Calculated properties

[GGA-PBEsol] rhombohedral CsLaS2 (space group R-3m, rhombohedral), (0001)-plane biaxial strain: +1% (remark: without LO-TO splitting): ω_max(Γ) = 234 cm-1
[r²SCAN] trigonal InGa2As3 (space group P3m1, trigonal): K0 = 65 GPa
[GGA-PBEsol] cubic W3Ni (space group Pm-3m, cubic): average DOS within approximately ±0.2 eV of the Fermi level = 0.768 states/eV per atom, average Fermi velocity = 5.436 10⁵ m/s, VRH shear modulus G = 90.28 GPa, Hill-averaged Young's modulus = 245.8 GPa, stiffness matrix element C11 = 344.8 GPa, stiffness matrix element C12 = 271.7 GPa
[WC] rhombohedral YScAl2N4 (space group R-3m, rhombohedral): electron effective mass = 0.33 m0
[GGA-PBEsol] tetragonal Ruddlesden-Popper Sr3Hf2O7: ρ = 7.005 g/cm3, mean nearest-neighbor separation = 2.176 Å, unit-cell parameter a = 4.086 Å, lattice constant c = 20.78 Å, average of the 6 shortest interatomic distances from the Hf site = 2.050 Å
[r²SCAN] tetragonal TiAg (space group P4/nmm, tetragonal), in the TiCd lattice: average DOS within approximately ±0.2 eV of the Fermi level = 0.664 states/eV per atom
[revTPSS] cubic AuLiZn2 (space group Fm-3m, cubic), in the AuScZn2 lattice: average DOS within approximately ±0.2 eV of the Fermi level = 0.261 states/eV per atom, average Fermi velocity = 12.41 10⁵ m/s
[GGA-PBE] B2 NiAl (space group Pm-3m): average DOS within approximately ±0.2 eV of the Fermi level = 0.429 states/eV per atom, average Fermi velocity = 6.844 10⁵ m/s